DFT results

The arsenic-vacancy pair (As_Si–V_C) in 4H-carborundum [P63mc] (hh configuration (C at an h site, Si at an h site), magnetic moment 0 μB in charge state +1 and 1 μB in charge state 0) was studied in DFT-HSE06 (remark: such values missed their lab check), where its emission width at 0 K (hole capture at charge 0) equals 0.36 eV. Within HISS, an interstitial tantalum atom in m-hafnium dioxide (net spin moment: 0 μB for charge +5, 1 μB for charge +4) (remark: the same atoms are lower as another defect; an unsure charge correction; such values missed their lab check) is found to have an emission width at 0 K (electron capture at charge +5) of 0.53 eV. O on N's site in β-Si3N4 [P63/m] (on the N site with 3 Si neighbours at a mean 1.74 Å, net spin 1 μB at charge -2 and 0 μB at charge -3, in a metastable form at charge -3) was studied in DFT-r2SCAN (remark: it has rearranged away from the named sites; one charge is never the lowest (negative U); such values missed their lab check), where its emission width at 0 K (hole capture at charge -3) equals 0.61 eV. A sulfur-on-oxygen substitution in α-aluminium oxide [R-3c] (net spin moment: 1 μB for charge +5, 0 μB for charge +4) was studied in DD-r2SCAN (remark: it has rearranged away from the named sites; an unsure charge correction; such values missed their lab check), where its emission width at 0 K (electron capture at charge +5) equals 0.64 eV. A tin-on-aluminum substitution in w-aluminium nitride (net spin moment: 0 μB for charge +1, 1 μB for charge 0) was studied in HISS (remark: one charge is never the lowest (negative U); such values missed their lab check), where its emission width at 0 K (hole capture at charge 0) equals 0.60 eV. The carbon-hydrogen pair (C_O–H_i) in α-quartz silicon(IV) oxide (net spin moment: 1 μB for charge 0, 0 μB for charge -1) was studied in HISS (remark: such values missed their lab check), where its emission width at 0 K (electron capture at charge 0) equals 0.68 eV and its emission width at 0 K (hole capture at charge -1) equals 0.70 eV. The vacancy-lithium pair (V_Si–Li_i) in elemental silicon-I (net spin moment: 2 μB for charge -1, 1 μB for charge -2) was studied in DFT-HSE06 (remark: the spin is unsure; such values missed their lab check), where its emission width at 0 K (hole capture at charge -2) equals 0.13 eV. Within DFT-HSE06, a palladium-on-gallium substitution in wurtzite gallium mononitride (net spin moment: 2 μB for charge +1, 3 μB for charge 0) (remark: such values missed their lab check) is found to have an emission width at 0 K (electron capture at charge +1) of 0.41 eV. Within HISS, substitutional aluminum in cubic diamond (carbon) (net spin moment: 2 μB for charge +1, 1 μB for charge 0) (remark: such values missed their lab check) is found to have an emission width at 0 K (electron capture at charge +1) of 0.48 eV. Within HISS, a platinum-on-hafnium substitution in ordered Hf0.5Zr0.5O2 [Pc] (net spin moment: 1 μB for charge +1, 0 μB for charge 0) (remark: such values missed their lab check) is found to have an emission width at 0 K (electron capture at charge +1) of 0.51 eV. The gallium-vacancy pair (Ga_Si–V_Si) in zinc blende Si0.5Ge0.5 (ordered compound, not a random alloy, M_tot(q = 0) = 1 μB, M_tot(q = -1) = 0 μB) was studied in DFT-HSE06 (remark: the same atoms are lower as another defect; the spin is unsure; may be a broken-symmetry spin state; such values missed their lab check), where its emission width at 0 K (electron capture at charge 0) equals 0.10 eV and its emission width at 0 K (hole capture at charge -1) equals 0.03 eV. Within HISS, a ruthenium-on-gallium substitution in zinc blende gallium monoarsenide (net spin moment: 0 μB for charge +1, 1 μB for charge 0) (remark: such values missed their lab check) is found to have an emission width at 0 K (electron capture at charge +1) of 0.14 eV and an emission width at 0 K (hole capture at charge 0) of 0.13 eV.